| formula | symmetry | system | theory | magnetic moment [μ_B/atom] |
|---|---|---|---|---|
| Mo<sub>4</sub>AlS<sub>8</sub> (molybdenum aluminum sulfide) | I-4m2 | - | LDA | 0.00 |
| CrPdP (chromium palladium phosphide) | - | (10-10)-oriented slab, t ≈ 11 Å, outermost Cr atoms replaced with W | r²SCAN | 0.63 |